Computed values

| crystal | symmetry | system | functional | result |
|---|---|---|---|---|
| Sn4RhNi | I422 | - | G₀W₀@r2SCAN | excited-electron lifetime at 2 eV from one-shot GW 10.1 fs; electron IMFP at 2 eV (G0W0) 8.7 nm; electron IMFP at 5 eV (G0W0) 2.2 nm; inelastic lifetime τ of 2 eV holes in the G0W0 approximation 6.6 fs; hole λ_inel (2 eV, G₀W₀) 1.1 nm |
| B1 ScS | - | - | G₀W₀@r2SCAN | excited-electron lifetime at 2 eV from one-shot GW 2.3 fs; electron IMFP at 2 eV (G0W0) 0.72 nm; electron IMFP at 5 eV (G0W0) 0.4 nm; inelastic lifetime τ of 2 eV holes in the G0W0 approximation 2.7 fs; hole λ_inel (2 eV, G₀W₀) 1.5 nm |
| Ti3TaC4 | Cmmm | - | G₀W₀@r2SCAN | excited-electron lifetime at 2 eV from one-shot GW 10.5 fs; electron IMFP at 2 eV (G0W0) 4.5 nm; electron IMFP at 5 eV (G0W0) 1.2 nm; inelastic lifetime τ of 2 eV holes in the G0W0 approximation 15.4 fs; hole λ_inel (2 eV, G₀W₀) 11.0 nm |
| Zr2NiGa3 | Cm | - | G₀W₀@r2SCAN | excited-electron lifetime at 2 eV from one-shot GW 6.4 fs; electron IMFP at 2 eV (G0W0) 2.0 nm; electron IMFP at 5 eV (G0W0) 0.6 nm; inelastic lifetime τ of 2 eV holes in the G0W0 approximation 4.1 fs; hole λ_inel (2 eV, G₀W₀) 0.5 nm |
| Cu4CaP3 | P4/mmm | - | G₀W₀@r2SCAN | excited-electron lifetime at 2 eV from one-shot GW 12.1 fs; electron IMFP at 2 eV (G0W0) 5.6 nm; electron IMFP at 5 eV (G0W0) 1.9 nm; inelastic lifetime τ of 2 eV holes in the G0W0 approximation 6.7 fs; hole λ_inel (2 eV, G₀W₀) 2.1 nm |
| ZrTi2Sb | Cmcm | start: r²SCAN | G₀W₀@r2SCAN | excited-electron lifetime at 2 eV from one-shot GW 4.5 fs; electron IMFP at 2 eV (G0W0) 0.9 nm; inelastic lifetime τ of 2 eV holes in the G0W0 approximation 3.5 fs; hole λ_inel (2 eV, G₀W₀) 0.6 nm; electron IMFP at 5 eV (G0W0) 0.4 nm |
| ZnRu | P4/nmm | - | G₀W₀@r2SCAN | excited-electron lifetime at 2 eV from one-shot GW 5.0 fs; electron IMFP at 2 eV (G0W0) 4.3 nm; electron IMFP at 5 eV (G0W0) 2.0 nm; inelastic lifetime τ of 2 eV holes in the G0W0 approximation 8.0 fs; hole λ_inel (2 eV, G₀W₀) 2.9 nm |
| InAg2Ca | Fm-3m | - | G₀W₀@r2SCAN | excited-electron lifetime at 2 eV from one-shot GW 10.2 fs; electron IMFP at 2 eV (G0W0) 9.7 nm; electron IMFP at 5 eV (G0W0) 1.06 nm; inelastic lifetime τ of 2 eV holes in the G0W0 approximation 5.8 fs; hole λ_inel (2 eV, G₀W₀) 5.2 nm |
| CrB-type CaSi | Cmcm | - | G₀W₀@r2SCAN | excited-electron lifetime at 2 eV from one-shot GW 3.9 fs; electron IMFP at 2 eV (G0W0) 1.7 nm; electron IMFP at 5 eV (G0W0) 0.5 nm; inelastic lifetime τ of 2 eV holes in the G0W0 approximation 4.7 fs; hole λ_inel (2 eV, G₀W₀) 1.8 nm |
| GaPd2Mg2 | C2/c | start: r²SCAN | G₀W₀@r2SCAN | excited-electron lifetime at 2 eV from one-shot GW 8.3 fs; electron IMFP at 2 eV (G0W0) 6.7 nm; inelastic lifetime τ of 2 eV holes in the G0W0 approximation 12.2 fs; hole λ_inel (2 eV, G₀W₀) 3.3 nm; electron IMFP at 5 eV (G0W0) 1.9 nm |
| CdPd5P | P4/mmm | - | G₀W₀@r2SCAN | excited-electron lifetime at 2 eV from one-shot GW 12.6 fs; electron IMFP at 2 eV (G0W0) 9.0 nm; electron IMFP at 5 eV (G0W0) 2.4 nm; inelastic lifetime τ of 2 eV holes in the G0W0 approximation 5.5 fs; hole λ_inel (2 eV, G₀W₀) 1.22 nm |
| B2 ScRu | Pm-3m | - | G₀W₀@r2SCAN | excited-electron lifetime at 2 eV from one-shot GW 9.67 fs; electron IMFP at 2 eV (G0W0) 4.4 nm; electron IMFP at 5 eV (G0W0) 1.1 nm; inelastic lifetime τ of 2 eV holes in the G0W0 approximation 3.1 fs; hole λ_inel (2 eV, G₀W₀) 0.9 nm |
| Al3Ti4 | P6/mmm | - | G₀W₀@r2SCAN | excited-electron lifetime at 2 eV from one-shot GW 3.9 fs; electron IMFP at 2 eV (G0W0) 1.3 nm; electron IMFP at 5 eV (G0W0) 0.4 nm; inelastic lifetime τ of 2 eV holes in the G0W0 approximation 3.1 fs; hole λ_inel (2 eV, G₀W₀) 1.4 nm |
| InCuMg4 | I422 | - | G₀W₀@r2SCAN | excited-electron lifetime at 2 eV from one-shot GW 7.8 fs; electron IMFP at 2 eV (G0W0) 6.9 nm; electron IMFP at 5 eV (G0W0) 2.21 nm; inelastic lifetime τ of 2 eV holes in the G0W0 approximation 7.0 fs; hole λ_inel (2 eV, G₀W₀) 5.2 nm |
| InCd3Au2 | Pmc21 | - | G₀W₀@r2SCAN | excited-electron lifetime at 2 eV from one-shot GW 12.9 fs; electron IMFP at 2 eV (G0W0) 12.6 nm; electron IMFP at 5 eV (G0W0) 2.7 nm; inelastic lifetime τ of 2 eV holes in the G0W0 approximation 11.8 fs; hole λ_inel (2 eV, G₀W₀) 12.6 nm |
| NaCl-type HfC | - | - | G₀W₀@r2SCAN | excited-electron lifetime at 2 eV from one-shot GW 16.7 fs; electron IMFP at 2 eV (G0W0) 18.0 nm; electron IMFP at 5 eV (G0W0) 4.1 nm; inelastic lifetime τ of 2 eV holes in the G0W0 approximation 14.4 fs; hole λ_inel (2 eV, G₀W₀) 8.2 nm |
| MoB3 | R-3m | - | G₀W₀@r2SCAN | excited-electron lifetime at 2 eV from one-shot GW 9.2 fs; electron IMFP at 2 eV (G0W0) 4.0 nm; electron IMFP at 5 eV (G0W0) 1.2 nm; inelastic lifetime τ of 2 eV holes in the G0W0 approximation 16.3 fs; hole λ_inel (2 eV, G₀W₀) 5.3 nm |
| CdIrSc2 | P4/mmm | - | G₀W₀@r2SCAN | excited-electron lifetime at 2 eV from one-shot GW 4.5 fs; electron IMFP at 2 eV (G0W0) 0.9 nm; electron IMFP at 5 eV (G0W0) 0.4 nm; inelastic lifetime τ of 2 eV holes in the G0W0 approximation 7.4 fs; hole λ_inel (2 eV, G₀W₀) 4.0 nm |
| Pd3Ca2Ge | R-3m | - | G₀W₀@r2SCAN | excited-electron lifetime at 2 eV from one-shot GW 8.1 fs; electron IMFP at 2 eV (G0W0) 2.4 nm; electron IMFP at 5 eV (G0W0) 0.5 nm; inelastic lifetime τ of 2 eV holes in the G0W0 approximation 13.8 fs; hole λ_inel (2 eV, G₀W₀) 3.6 nm |
| Al3Co2 | I4/mmm | - | G₀W₀@r2SCAN | excited-electron lifetime at 2 eV from one-shot GW 9.9 fs; electron IMFP at 2 eV (G0W0) 5.2 nm; electron IMFP at 5 eV (G0W0) 2.7 nm; inelastic lifetime τ of 2 eV holes in the G0W0 approximation 8.0 fs; hole λ_inel (2 eV, G₀W₀) 1.0 nm |
| orthorhombic PdGe | - | start: r²SCAN | G₀W₀@r2SCAN | excited-electron lifetime at 2 eV from one-shot GW 10.7 fs; electron IMFP at 2 eV (G0W0) 8.8 nm; inelastic lifetime τ of 2 eV holes in the G0W0 approximation 14.1 fs; hole λ_inel (2 eV, G₀W₀) 6.2 nm; electron IMFP at 5 eV (G0W0) 1.5 nm |
| CuPdCa2 | P21/m | - | G₀W₀@r2SCAN | excited-electron lifetime at 2 eV from one-shot GW 5.1 fs; electron IMFP at 2 eV (G0W0) 1.8 nm; electron IMFP at 5 eV (G0W0) 0.3 nm; inelastic lifetime τ of 2 eV holes in the G0W0 approximation 12.9 fs; hole λ_inel (2 eV, G₀W₀) 1.5 nm |
| ZnY4Si3 | Pmm2 | - | G₀W₀@r2SCAN | excited-electron lifetime at 2 eV from one-shot GW 4.6 fs; electron IMFP at 2 eV (G0W0) 2.0 nm; electron IMFP at 5 eV (G0W0) 0.5 nm; inelastic lifetime τ of 2 eV holes in the G0W0 approximation 4.7 fs; hole λ_inel (2 eV, G₀W₀) 1.3 nm |
| Cu2RhZr | Pmmn | start: r²SCAN | G₀W₀@r2SCAN | excited-electron lifetime at 2 eV from one-shot GW 10.64 fs; electron IMFP at 2 eV (G0W0) 2.6 nm; inelastic lifetime τ of 2 eV holes in the G0W0 approximation 9.5 fs; hole λ_inel (2 eV, G₀W₀) 1.5 nm; electron IMFP at 5 eV (G0W0) 0.9 nm |